First-principles data

* epsilon-FeSi-type NiSi (001) surface, t_film = 4.5 Å: PET-OMAD-S (machine-learned potential) surface formation energy 1.11 J m⁻²
* cubic InN (110) surface, t_film = 5.4 Å: revTPSS ionization potential (IP) 5.16 eV
* δ′-Ti2N [I41/amd], neutral Ti vacancy, cell size N_atoms = 30: GGA-PBEsol mean outward displacement of first-shell atoms from the defect site 0.033 angstrom, largest displacement of a host atom 0.118 angstrom
* orthorhombic silver thallium telluride (AgTlTe) [Pnma], (010) surface plane, t_film = 4.9 Å: GGA-PBEsol calculated minimum vertical band gap 0.511 eV